Task: estimate the r2SCAN result for NaAlPoTe [Ima2, orthorhombic].
Answer: mean distance from Te to its 2 nearest neighbours 2.654 Å